Computed values

Ca$_{2}$Au$_{10}$AlGa in P$\bar{4}$m2, tetragonal / SCAN+rVV10 (remark: doubtful: it includes the strain energy of another functional's geometry) / mixing enthalpy with respect to I$\bar{4}$m2 CaAu$_{5}$Ga and I$\bar{4}$m2 CaAu$_{5}$Al: -1.079 meV/atom